AlCNb2 (R-3m) / PBEsol / energy of formation: -0.5 eV per atom
Fe3Zn (P-6m2) / MACE-MPA-0 (machine-learned potential) / energy of formation: 0.1 eV per atom
MgS6Ta2 (C2/m) / LDA (remark: doubtful: it includes the strain energy of another functional's geometry) / energy of formation: -0.9 eV per atom
NbSi2Ti2 (P4/mbm) / r²SCAN+SOC / energy of formation: -0.8 eV per atom
ScAgSSe (R-3m) / HSE06 / energy of formation: -1.3 eV per atom
KNa3S2 (P-4m2) / PBEsol / energy of formation: -1.0 eV per atom
LiNiScSn (F-43m) / HSE06 (remark: doubtful: it includes the strain energy of another functional's geometry) / energy of formation: -0.7 eV per atom
GeSe2Sn (P4/mmm) / SevenNet-l3i5 (machine-learned potential) / energy of formation: -0.3 eV per atom